r2SCAN ΔSCF on r2SCAN+rVV10 geometries gives a C atom (in C9H22N3, which has no bond to the surface; bonded to 3 H and N; one of 2 alike) of reacted N,N'-diisopropyl-N'',N''-dimethylguanidine (turned into C9H22N3 (with H from the slab, with no bond to the surface)) on α-cristobalite SiO2(101) slab with single (Q3) silanols at a coverage of 4.9 nm⁻² (coverage 0.61 per nm²) (remark: not checked against measurements; other products may be lower) a core-level C 1s binding-energy shift (relative to C bonded to 3 H and N in gaseous Hguan) of 0.39 eV, an initial-state part of the C 1s shift (relative to C bonded to 3 H and N in gaseous Hguan) of 1.13 eV and a final-state (screening) part of the C 1s shift (relative to C bonded to 3 H and N in gaseous Hguan) of -0.74 eV.